Simulation summary

monoclinic C$_{13}$H$_6$Cl$_2$N$_3$O$_2$ (space group P2$_1$/c) (biaxially strained by -4.5% in the (001) plane) was studied in HSE06+D3, where its theoretical band-gap energy equals 1.26 eV.